Calculated properties

r2SCAN gives a neutral missing S atom (site 1 of 3) in SnAu₂S₃ (space group #9) (36-atom host supercell, chemical potentials taken from the elemental phases) a formation enthalpy of 1.31 eV.
PBE gives a neutral missing Zr atom (next to 4 C and 2 N) in Zr₂CN (space group #123) (32-atom host supercell, chemical potentials taken from the elemental phases) (remark: doubtful: it includes the strain energy of another functional's geometry) a formation enthalpy of 6.42 eV.
LDA gives a neutral Se vacancy (next to 3 Nb) in WNbS2Se2 (space group P3m1) (24-atom cell, from the pure elements) (remark: doubtful: it includes the strain energy of another functional's geometry) a formation enthalpy of 2.40 eV.
PET-OMat-S (machine-learned potential) predicts that neutral Cu at an interstitial site in hexagonal-diamond Ge (48-atom host supercell, chemical potentials taken from the elemental phases) has a formation enthalpy of 1.47 eV.
PBE predicts that a neutral missing S atom (next to 1 Mo and 2 Re) in a sheet of ReMoNbS₆ (27-atom host supercell, chemical potentials taken from the elemental phases) has a formation enthalpy of 2.58 eV.
MACE-MPA-0+D3(BJ) (machine-learned potential) predicts that the neutral Te self-interstitial in Ga₂In₂Se₃Te (space group #156) (32-atom host supercell, chemical potentials taken from the elemental phases) has a formation enthalpy of 2.32 eV.
r2SCAN predicts that a neutral missing Al atom in 211 MAX phase AlV₂C (32-atom host supercell, chemical potentials taken from the elemental phases) (remark: doubtful) has a formation enthalpy of 3.15 eV.
PW91 predicts that a neutral missing Pb atom (site 1 of 4) in SnPb₄S₄Te (space group #8) (30-atom host supercell, chemical potentials taken from the elemental phases) (remark: doubtful: it includes the strain energy of another functional's geometry) has a formation enthalpy of 1.57 eV.
r2SCAN+SOC predicts that a neutral P-on-Sb antisite in InGaPSb (space group R3m) (28-atom cell, from the pure elements) (remark: doubtful: it includes the strain energy of another functional's geometry) has a formation enthalpy of -0.50 eV.
MACE-MPA-0 (machine-learned potential) gives a neutral missing Al atom in fluorite-type Al₂Pt (space group #225) (48-atom host supercell, Al-rich regime) a formation enthalpy of 2.19 eV.
SevenNet-l3i5+D3(BJ) (machine-learned potential) gives a neutral Cd-on-Sn antisite in Sn₂Zn₃CdO₈ (space group #44) (28-atom host supercell, chemical potentials taken from the elemental phases) a formation enthalpy of 4.81 eV.
PBEsol gives a neutral missing Li atom (site 1 of 2) in TaLi₂SbO₆ (space group #146) (40-atom host supercell, chemical potentials taken from the elemental phases) a formation enthalpy of 5.22 eV.
SevenNet-0 (machine-learned potential) predicts that a neutral O vacancy in Ba2BiSbO4Cl2 (space group Amm2) (30-atom cell, from the pure elements) has a formation enthalpy of 4.13 eV.
r2SCAN gives a neutral O interstitial in Ti2AlN (space group P63/mmc) (32-atom cell, from the pure elements) (remark: doubtful) a formation enthalpy of -3.75 eV.
PET-OMAD-S (machine-learned potential) gives a neutral missing Pd atom in Pb₂Pd (space group #140) (24-atom host supercell, Pb-rich regime) a formation enthalpy of 0.04 eV.
SevenNet-0+D3(BJ) (machine-learned potential) gives a neutral missing S atom in ordered InSe₀.₅S₀.₅ (space group #164) (-1.5% biaxial (0001) strain, 32-atom supercell, elemental reference states) a formation enthalpy of 2.15 eV.